Calculated properties

Within DFT (PBEsol), GdIr2Ga2 (I4/mmm) (+2% strain applied along the [001] axis) is found to have a theoretical E_gap of 0.00 eV.